Formula, Space group, Case, Method, Remark, Result
(010) beta-Mn₂V₂O₇ surface, -, t_film = 4.3 Å, r2SCAN, -, average nearest-neighbor distance 1.771 Å; extent of the slab's atomic coordinates along the surface normal 2.914 Å; minimum interatomic distance 1.698 Å
ZrTiSi2, Pmc21, "(010) surface, 5.1 Å film", PBEsol, -, average nearest-neighbor distance 2.509 Å; extent of the slab's atomic coordinates along the surface normal 4.216 Å; minimum interatomic distance 2.392 Å
(112̄0) trigonal NiCuAl surface, "P3m1, #156", t_film = 6.7 Å, PBEsol, -, average nearest-neighbor distance 2.392 Å; extent of the slab's atomic coordinates along the surface normal 5.710 Å; minimum interatomic distance 2.323 Å
(100) tetragonal YNi₂Si₂ surface, "I4/mmm, #139", t_film = 3.9 Å, PBEsol, -, average nearest-neighbor distance 2.337 Å; extent of the slab's atomic coordinates along the surface normal 2.366 Å; minimum interatomic distance 2.252 Å
Li2MnCoAs2, P-4m2, "(001) surface, 12.5 Å film", PBE, doubtful, average nearest-neighbor distance 2.506 Å; extent of the slab's atomic coordinates along the surface normal 10.23 Å; minimum interatomic distance 2.395 Å
Au, -, "(311)-oriented film, thickness ~9 Å, Pt replacing the outermost Au atoms", PBEsol, -, average nearest-neighbor distance 2.732 Å; vertical height h between the lowest and highest atoms 6.871 Å; separation between a replacement atom and the closest atom in the rest of the thin film 2.684 Å
monoclinic ordered SnS₁.₇₅Se₀.₂₅, "Pm, #6", "two-dimensional crystal, 2-layer stack", PBE+D3(BJ), -, average nearest-neighbor distance 2.591 Å; vertical height h between the lowest and highest atoms 8.997 Å; average interlayer distance d 5.870 Å
LaScAl2O6, Imm2, "(100) surface, 5.3 Å film", PBEsol, -, average nearest-neighbor distance 1.913 Å; extent of the slab's atomic coordinates along the surface normal 4.260 Å; minimum interatomic distance 1.814 Å
(112̄0) trigonal Ta₂Nb₂CN₃ surface, "P3m1, #156", t_film = 6.0 Å, PBE, -, average nearest-neighbor distance 2.108 Å; extent of the slab's atomic coordinates along the surface normal 4.330 Å; minimum interatomic distance 2.025 Å
(100) monoclinic Ti₄MoN₅ surface, "C2/m, #12", t_film = 8.6 Å, PBEsol, -, average nearest-neighbor distance 1.983 Å; extent of the slab's atomic coordinates along the surface normal 7.443 Å; minimum interatomic distance 1.887 Å
(001) fcc Co surface, -, t_film = 10.4 Å, PBEsol, -, average nearest-neighbor distance 2.418 Å; extent of the slab's atomic coordinates along the surface normal 8.572 Å; minimum interatomic distance 2.406 Å
(110) cubic ordered Ba₀.₇₅Sr₀.₂₅ surface, "Fm3̄m, #225", t_film = 6.8 Å, PBEsol, -, average nearest-neighbor distance 4.035 Å; extent of the slab's atomic coordinates along the surface normal 3.427 Å; minimum interatomic distance 4.006 Å
Sc3AlIn2N6, C2/m, "(100) surface, 14.1 Å film", LDA, -, average nearest-neighbor distance 2.107 Å; extent of the slab's atomic coordinates along the surface normal 12.57 Å; minimum interatomic distance 1.957 Å
monoclinic As₂Se₃, "P2₁/c, #14", "two-dimensional crystal, 3-layer stack", PBE+D3(BJ), -, average nearest-neighbor distance 2.430 Å; vertical height h between the lowest and highest atoms 12.92 Å; average interlayer distance d 4.874 Å
(110) B2 AlRu surface, -, t_film = 6.4 Å, PBE, -, average nearest-neighbor distance 2.580 Å; extent of the slab's atomic coordinates along the surface normal 4.204 Å; minimum interatomic distance 2.577 Å
Ni2Cu3, C2/m, "(100) surface, 3.6 Å film", PBEsol, -, average nearest-neighbor distance 2.377 Å; extent of the slab's atomic coordinates along the surface normal 2.405 Å; minimum interatomic distance 2.293 Å
(112̄0) rhombohedral B₂NP surface, "R3m, #160", t_film = 8.7 Å, PBEsol, -, average nearest-neighbor distance 1.632 Å; extent of the slab's atomic coordinates along the surface normal 8.110 Å; minimum interatomic distance 1.483 Å
(010) B33 ZrNi surface, "Cmcm, #63", t_film = 10.0 Å, PBE, -, average nearest-neighbor distance 2.639 Å; extent of the slab's atomic coordinates along the surface normal 7.630 Å; minimum interatomic distance 2.601 Å
(111) body-centered cubic W surface, -, t_film = 3.6 Å, PBEsol, -, average nearest-neighbor distance 2.489 Å; extent of the slab's atomic coordinates along the surface normal 2.322 Å; minimum interatomic distance 2.322 Å
(110) cubic YHg surface, "Pm3̄m, #221", t_film = 15.6 Å, r2SCAN, -, average nearest-neighbor distance 3.182 Å; extent of the slab's atomic coordinates along the surface normal 13.07 Å; minimum interatomic distance 3.173 Å
(0001) trigonal TaNb₂Ru₉ surface, "P3̄m1, #164", t_film = 20.0 Å, PBEsol, -, average nearest-neighbor distance 2.668 Å; extent of the slab's atomic coordinates along the surface normal 17.67 Å; minimum interatomic distance 2.596 Å
(010) orthorhombic Y₂Mn₂AlSb surface, "Amm2, #38", t_film = 5.9 Å, PBEsol, -, average nearest-neighbor distance 2.688 Å; extent of the slab's atomic coordinates along the surface normal 4.431 Å; minimum interatomic distance 2.462 Å
(001) monoclinic ZrO₂ surface, -, t_film = 5.3 Å, PBE, -, average nearest-neighbor distance 1.997 Å; extent of the slab's atomic coordinates along the surface normal 4.516 Å; minimum interatomic distance 1.982 Å
(112̄0) trigonal PtSeTe surface, "P3m1, #156", t_film = 7.9 Å, PBEsol, -, average nearest-neighbor distance 2.510 Å; extent of the slab's atomic coordinates along the surface normal 5.998 Å; minimum interatomic distance 2.420 Å
(101̄0) hexagonal NbC surface, "P6₃/mmc, #194", t_film = 8.1 Å, PBE, -, average nearest-neighbor distance 2.184 Å; extent of the slab's atomic coordinates along the surface normal 6.655 Å; minimum interatomic distance 2.150 Å
ZrSnS₄, -, two-dimensional crystal, LDA, -, average nearest-neighbor distance 2.533 Å; vertical height h between the lowest and highest atoms 2.921 Å; lattice parameter a 3.606 Å; cell parameter along the b axis 6.336 Å; mean separation ⟨d⟩ between sulfur and its 3 closest neighbors 2.555 Å
(101) tetragonal BeTa₂ surface, "I4/mcm, #140", t_film = 7.5 Å, PBEsol, -, average nearest-neighbor distance 2.444 Å; extent of the slab's atomic coordinates along the surface normal 6.032 Å; minimum interatomic distance 2.348 Å
monoclinic Ga₃SeS₂, "C2/m, #12", "two-dimensional crystal, 3-layer stack", PBE+D3(BJ), -, average nearest-neighbor distance 2.381 Å; vertical height h between the lowest and highest atoms 20.57 Å; average interlayer distance d 7.808 Å
(100) monoclinic VWSi₄ surface, "C2/m, #12", t_film = 7.9 Å, PBE, -, average nearest-neighbor distance 2.516 Å; extent of the slab's atomic coordinates along the surface normal 6.285 Å; minimum interatomic distance 2.494 Å
(110) rutile ZnF₂ surface, -, t_film = 6.8 Å, r2SCAN, -, average nearest-neighbor distance 1.967 Å; extent of the slab's atomic coordinates along the surface normal 6.222 Å; minimum interatomic distance 1.926 Å
NiTe, -, "(101̄0)-oriented film, thickness ~10 Å, S replacing the outermost Te atoms", PBEsol, -, average nearest-neighbor distance 2.508 Å; vertical height h between the lowest and highest atoms 8.184 Å; separation between a replacement atom and the closest atom in the rest of the thin film 2.457 Å
(112̄0) rhombohedral PbCdSeTe surface, "R3m, #160", t_film = 4.3 Å, r2SCAN, -, average nearest-neighbor distance 2.700 Å; extent of the slab's atomic coordinates along the surface normal 2.724 Å; minimum interatomic distance 2.608 Å